First-principles data

* trigonal Be$_{3}$Zn$_{5}$S$_{8}$ (P3m1): r2SCAN (remark: doubtful) average lattice thermal conductivity at 300 K 16.04 W/m·K, lattice contribution to the c-axis thermal conductivity at 300 K 12.67 W/m·K
* cubic In$_{4}$AsBi$_{3}$ (P$\bar{4}$3m): PET-OMat-S (machine-learned potential) volume 37.5 Å³ per atom